Calculated properties

LC-ωPBE-D3(BJ)/SMD//B3LYP-D4 gives the aqueous Ga(OH)<sub>2</sub>(H<sub>2</sub>O)-NHGa(OH)<sub>2</sub>(H<sub>2</sub>O) + HCl reaction (Ga–N cleavage, GaN cluster model) (with 3 extra waters treated explicitly, 1 mol L⁻¹ preassembled etchant, metal first coordinates the incoming group) (remark: this method missed its lab check; includes the metal's uptake of water; the metal may hold too few waters; forms with a further bridge, which can be much lower, were left out) a G(reactant complex) − G(separated reactants) at 25 °C of -31.0 kJ mol⁻¹.
r2SCAN on r2SCAN+rVV10 geometries predicts that a surface Co atom (bonded to 9 Co, and to B of the adsorbate; level with the adsorbate-free surface's top heavy atom) beside the adsorbed product of the step B2H6 → H* + B2H5* (B2H6 dissociates at its B-H bond) on clean Co(0001) surface (at a coverage of 1.19/nm²) (remark: the product may have lower forms) has a Co Bader charge (ground state) of 0.01 e, a Q<sub>Bader</sub> of Co (final state, incl. core-hole charge) of -0.09 e, a local spin magnetic moment on Co in the ground state of 1.73 μ_B and a spin magnetic moment localised on the cobalt site with the core-level vacancy present of 0.44 μ_B.
r²SCAN gives an O atom (bonded to 1 In and 3 Zn; 3.36 Å from the defect) at an O vacancy (charge +2; the missing O was bonded to 1 Ga and 3 Zn; nearest metals Zn at 2.2 Å, Ga at 2.2 Å, Zn at 2.2 Å, Zn at 2.6 Å and Ga at 3.2 Å) in amorphous phase of In-Ga-Zn-O with 2:1:3 cation stoichiometry (remark: such values missed their lab check; a learned potential made the glass; includes a lasting rearrangement of the glass) a ¹⁷O C_Q of -1.90 MHz and a η (EFG) of 0.36.
r2SCAN on HSE06 geometries gives a magnesium substitutional on gallium complexed with a magnesium substitutional on gallium in β-gallium oxide (charge 0, spin 1, on the Ga site with 4 O at a mean 1.84 Å and the Ga site with 6 O at a mean 2.00 Å, about C1 symmetry, nucleus: O with 3 Ga at 1.87 to 2.02 Å, 3.96 Å from the atom with the most spin) (remark: in a test radical the isotropic part was over 25% off the all-electron value) a ¹⁷O isotropic hyperfine coupling constant of -30.4 MHz and an anisotropic ¹⁷O hyperfine coupling constant b (A∥ = a + 2b) of -22.0 MHz.